DFT results

gaseous SF5Br⁺, doublet, cation of: bromopentafluorosulfur by ωB97X-D3(BJ) -> largest F–S–F bond angle 169 degrees